crystal, symmetry, system, theory, electronic DOS in a window of about ±0.2 eV centered on the Fermi energy [states/eV per atom]
Ta2AsP, Imm2, "(010) surface, 8.5 Å film", DFT-PBE, 0.652